Calculated properties

Within r2SCAN, Ti2FePtSb2 (I-42d) (remark: doubtful) is found to have a directional harmonic mean hole mass ⟨1/m$_h$*⟩⁻¹ of 0.663 m0.